| compound | symmetry | system | functional | reciprocal of the direction-averaged inverse hole effective mass [m₀] |
|---|---|---|---|---|
| H2 O6 P2 Zr1 | P-3 | two-dimensional crystal, layer count 1 | DFT (r2SCAN) | 6.437 |